Simulation summary

Co₂CdF₆ (P3̄1m), Al_Co center, 1/6 substitution by r2SCAN -> substitutional energy -3.9 eV
Ag₂SrGeS₄ (Pmn2₁) by SevenNet-l3i5 (machine-learned potential) (remark: without LO-TO splitting) -> ω_max(Γ) 374 1/cm
MgRuCoGe (F-43m) by PBEsol (remark: without LO-TO splitting) -> ω_max(Γ) 352 1/cm
L10 VIr (P4/mmm), Li substituting for V, 1 in 16 by MS1 -> electronic DOS in a window of about ±0.4 eV centered on the Fermi energy 0.979 states/eV per atom
AuLa₃S₆ (P1̄), (110) face, 7.1 Å thick layer by SevenNet-0 (machine-learned potential) -> surface formation energy 0.5 J/m2
GaMn₂W (P4/mmm), (110) face, 8.4 Å thick layer by r2SCAN -> magnetization M 1.3 μB/atom
PbLa (I4₁/amd) by LDA -> electronic DOS in a window of about ±0.2 eV centered on the Fermi energy 0.740 states/eV per atom, Fermi-surface average of vF 4.792 10⁵ m/s
Fe₅TaTi₄ (P4/mmm), (110) face, 6.2 Å thick layer by r2SCAN (remark: doubtful) -> work function Φ 4.6 eV